{"compound": "monoclinic HfO2", "space_group": "P21/c", "system": "Rh on Hf's site, charge +2, spin 3/2, about C1 symmetry, nucleus: O with 1 Rh at 1.90 Å and 2 Hf at 2.13 Å, 1.9 Å from the atom with the most spin", "method": "HSE", "remark": "a lower, rearranged state exists", "¹⁷O A-tensor eigenvalue of smallest magnitude [MHz]": 2.25, "¹⁷O HFC principal value Aii (second largest in magnitude) [MHz]": 4.59, "principal component of A(¹⁷O) with the largest absolute value [MHz]": -20.1, "core contribution to the ¹⁷O Fermi contact term [MHz]": 5.25}